First-principles data

Crystal & Case & Method & Remark & Result \\
\hline
monolayer PbSnSSe in the SnS structure (Sn, Se above, Pb, S below) & polar input structure, geometry optimized & r²SCAN & not checked against measurements & lattice parameter in the armchair direction 4.357 Å; zigzag lattice constant 4.220 Å; geometric thickness (between the outermost planes of atomic centers) 2.85 Å; armchair component of the polar cation displacement 0.265 Å; 2D polarization (in-plane) 214 pC/m; V(top vacuum) − V(bottom vacuum) -0.789 V \\
SnS-type Janus monolayer PbSnTe2 having Sn–Te atoms on the top face and Pb–Te atoms on the bottom face & polar input structure, geometry optimized & GGA-PBEsol & not checked against measurements; it has no polar well & lattice parameter in the armchair direction 4.517 Å; zigzag lattice constant 4.517 Å; geometric thickness (between the outermost planes of atomic centers) 3.22 Å; armchair component of the polar cation displacement -0.002 Å; V(top vacuum) − V(bottom vacuum) -0.267 V \\